amorphous In-Zn oxide (In:Zn = 5:1), In atom (bonded to 5 O at 2.09 to 2.22 Å), defect-free, quenched sample 3
functional: r²SCAN
remark: such values missed their lab check, which had only other elements; a learned potential made the glass
nuclear quadrupole interaction constant C_Q(¹¹⁵In): 249 MHz
quadrupolar asymmetry: 0.71

a-In-Ga-O (cation ratio In:Ga = 3:1), In atom (neighbours O at 2.06, 2.08, 2.10, 2.19 and 2.20 Å; nearest metal Ga at 3.24 Å; 2.18 Å from the defect) at an O vacancy (charge +2; the missing O was bonded to 4 In; nearest metals In at 2.2 Å, In at 2.4 Å, In at 2.7 Å, In at 2.7 Å and In at 3.3 Å)
functional: HSE06 on r2SCAN geometries
remark: such values missed their lab check, which had only other elements; a learned potential made the glass; includes a lasting rearrangement of the glass
nuclear quadrupole interaction constant C_Q(¹¹⁵In): 234 MHz
quadrupolar asymmetry: 0.86

amorphous In-Ga-Zn-O (In:Ga:Zn = 2:3:1), In atom (bonded to 5 O at 2.07 to 2.19 Å), non-defective cell, melt-quench realization 8
functional: HSE06 on r2SCAN geometries
remark: such values missed their lab check, which had only other elements; a learned potential made the glass
nuclear quadrupole interaction constant C_Q(¹¹⁵In): 194 MHz

a-In-Ga-O (cation ratio In:Ga = 2:1), In atom (bonded to 6 O; to 5 O without the defect; 2.42 Å from the defect) at interstitial H (charge -1; as a hydroxyl; nearest metals In at 2.4 Å, In at 2.5 Å, In at 2.5 Å, In at 2.9 Å and Ga at 3.2 Å)
functional: HSE06 on r2SCAN geometries
remark: such values missed their lab check, which had only other elements; a learned potential made the glass; it may ionize in a larger cell; metals trap two of the electrons, and in HSE06 such forms are almost never as stable as charge +1; includes a lasting rearrangement of the glass
nuclear quadrupole interaction constant C_Q(¹¹⁵In): 227 MHz